Computed values

1. NbRu5CoAl5 (I-4m2), at 3 GPa: DFT (r2SCAN) density of states within about 0.4 eV of the Fermi level 0.520 states/eV per atom
2. 2H delafossite cuprous aluminate: PBEsol+DMFT calculated band gap 4.02 eV
3. Nb3Mo2CrC2N4 (Cm): DFT (PBEsol) formation energy -0.63 eV/atom
4. ScZnBi (I4/mmm): r2SCAN-L density of states within about 0.2 eV of the Fermi level 0.768 states/eV per atom